Simulation summary

F(i) diffusion in hafnium mononitride in Fm-3m (at the top of the highest barrier on the 3D diffusion pathway, 2 Hf and 2 N neighboring F) was studied in DFT (r2SCAN), where its net Bader charge of fluorine equals -0.80 e and its Bader atomic volume of fluorine equals 7.8 Å³.

Within transition-state theory on optB88-vdW//r2SCAN+rVV10, the reaction [C2H3O2]* + Mo(cht)(CO)3 → [C2H3O2]Mo(cht)(CO)2* + CO (Mo(cht)(CO)3 = tricarbonyl(cycloheptatriene)molybdenum) at a full inhibitor layer of acetic acid (bound by AcOH → C2H3O2* + ½ H2; 7.4 per nm²) on pristine W(110) (10 Pa gas pressure, 1.48 nm² cell) (remark: not checked against measurements; an unconfirmed saddle; with estimated vibrations) is found to have a log₁₀ of the net reaction rate per surface site (s⁻¹) at 150 °C, side reactions ignored of -14.7, a log₁₀ of the net reaction rate per surface site (s⁻¹) at 250 °C, side reactions ignored of -12.8 and a log₁₀ of the net reaction rate per surface site (s⁻¹) at 350 °C, side reactions ignored of -11.4.

a single palladium atom on the (111) face of silver was studied in DFT (PBEsol) (remark: the same calculation in r2SCAN+rVV10 missed its lab check on metal adatoms), where its E_ads (vs. isolated atom, negative = bound) equals -2.974 eV.

Within scalar-relativistic CCSD(T), the isolated neutral P–Y diatomic system (lowest state found, E(AB) − E(A) − E(B)) (remark: not checked against measurements) is found to have an energy relative to the separated atoms at R = 1.2 Å of 50.33 eV, an energy relative to the separated atoms at R = 1.3 Å of 32.49 eV, an energy relative to the separated atoms at R = 1.5 Å of 13.59 eV, an energy relative to the separated atoms at R = 1.6 Å of 8.262 eV, an energy relative to the separated atoms at R = 2 Å of -1.402 eV and an energy relative to the separated atoms at R = 2.2 Å of -2.656 eV.

Within DFT (r2SCAN), an H atom (neighbours In at 1.80 Å (which has 4 O), Zn at 1.92 Å (4 O); nearest O at 2.66 and 2.70 Å) at an O vacancy holding one H (charge 0; as H on metal; the missing O was bonded to 1 In, 1 Ga and 1 Zn; nearest metals In at 1.9 Å, Zn at 2.1 Å, Ga at 2.3 Å, In at 3.3 Å and In at 3.4 Å) in a-InGaZnO (In:Ga:Zn = 2:3:1) (remark: a learned potential made the glass; it may ionize in a larger cell; this form is never the stable one in HSE06) is found to have a s-like net spin within the atom's PAW radius of 0.050 electrons.

Within B2GP-PLYP-D3(BJ)//ωB97X-D3(BJ), the gas-phase electron-impact dissociative ionization e + HfBr2 → HfBr⁺ + Br + 2e (remark: not checked against measurements) is found to have a thermodynamic threshold energy at 0 K of 11.53 eV.

the CsCl-type RuAl(110) / 7.9 O atoms per nm² / CsCl-type RuAl(110) junction (listed from the bottom up, close-packed rows parallel) was studied in LDA + Landauer transport (remark: the same calculation in r2SCAN missed its lab check on sharp joins of pure metals; an idealized interface; its magnetic state is unsure), where its specific resistance of the spin-up channel equals 3.74 fΩ m² and its spin-down resistance-area product equals 3.74 fΩ m².

Within ωB97M-V/SMD//B3LYP-D4 with 12 explicit outer waters, aqueous [Ga(C6H5O2)(H2O)4]²⁺ (octahedral, singlet, ligand bound by 1 phenolic O and 1 phenolic OH, protonated at coordinated phenolic O; ligand, in any protonation state: catecholate) is found to have a total IAO charge on the outer water molecules of 0.74 e.

Within PBE0-D3(BJ), gaseous AlH2(iPr-amd) (iPr-amd: N,N'-diisopropylacetamidinate) is found to have a μ of 4.42 D, a HOMO energy level of -6.32 eV, a calculated ΔE_HOMO-LUMO of 5.92 eV, a vibrational zero-point energy of 679.6 kJ mol⁻¹ and a S°(298 K) of 499 J/(mol K).

polar orthorhombic (Pca21) HfO2 with Ba on 3.12% of the cation sites and compensating vacancies on 1.56% of the O sites (clamped to the polar phase's (001) plane at -2% biaxial strain, in its own lowest orientation, one quasi-random Hf31BaO63 cell) was studied in r2SCAN+rVV10 (remark: not checked against measurements), where its total energy difference with respect to the Pca2_1 ferroelectric film equals -23.2 meV per formula unit.

Within scalar-relativistic r2SCAN, the isolated neutral Re–Pb diatomic system (in the lowest electronic state located) is found to have an energy of the highest occupied orbital at an internuclear distance of 1.6 Å of -4.47 eV, an energy of the highest occupied orbital at an internuclear distance of 1.8 Å of -4.59 eV, an energy of the highest occupied orbital at an internuclear distance of 2 Å of -4.69 eV, an energy of the highest occupied orbital at an internuclear distance of 2.2 Å of -4.94 eV and an energy of the highest occupied orbital at an internuclear distance of 2.4 Å of -4.83 eV.

Within ωB97M-V/SMD//B3LYP-D4, the third intermediate in the aqueous cleavage of the Si-O bond of SiF3-OB(OH)2 (a cluster model of borosilicate glass) by acid hydrolysis with H3O⁺ (3 further explicit waters, etchant at 1 mol/L, associative path; at this point: adduct) is found to have a Wiberg bond order (WBO) of the silicon–oxygen bond to the leaving group of 0.40, an IAO partial charge of the central Si of 2.00 e and a leaving-oxygen IAO charge of -0.72 e.

The band of the symmetric Ru-O stretch of O bonded to three Ru (one mode per cell) at the reacting site after the step MoO2Cl2 → MoOCl2* + O* on bare Ru(0001) (1.0 nm² cell) was studied in r2SCAN+rVV10 (remark: the product may have lower forms), where its average interatomic distance in the bonds that stretch equals 1.987 Å and its k∥ (Cartesian, interatomic, along the bond) equals 9.9 eV/Å².

LaNi in Cmcm (r²SCAN meta-GGA geometry, axes labelled b, c, a from longest to shortest) was studied in LAK + Boltzmann transport with a constant mean free path (remark: the same calculation in r2SCAN missed its lab check; so anisotropic that a polycrystal's value can lie far from the mean), where its 295 K Hall concentration (unsigned, from the mean Hall coefficient) equals 6.66 ×10²² cm⁻³ and its Hall mobility per nm of mean free path at 295 K equals 0.788 cm²/(V s).

Within PBEsol on HSE06 geometries, interstitial Hf (Hf(i)) in diamond cubic silicon in Fd-3m (charge 0, spin 1, about C3v symmetry, nucleus: Si with 4 Si at 2.34 to 2.46 Å and 1 Hf at 2.77 Å, 2.77 Å from the atom with the most spin, mean of 3 alike) (remark: the ground state is unsure; sensitive to the k-mesh; the isotropic part lacks core polarization) is found to have a ²⁹Si isotropic hyperfine coupling constant of -1.83 MHz and an anisotropic ²⁹Si hyperfine constant b (A∥ = a + 2b) of -4.61 MHz.

Within DFT (r2SCAN), the Σ5 (310)[001] symmetric tilt grain boundary in bcc Mo (pulled along its normal at 0 K with the lateral lattice held, 26-site bicrystal 3.2 Å across at its narrowest with boundaries 13 Å apart, 450 eV cutoff, strain counted from the clean bicrystal's length) is found to have a distance between the Mo-Mo neighbours that the load stretches most (at the highest stress) of 2.97 Å, a radius of the largest void, to the nearest nucleus (at the highest stress) of 2.2 Å and a largest lateral slip between neighbouring atoms (at the highest stress) of 0.1 Å.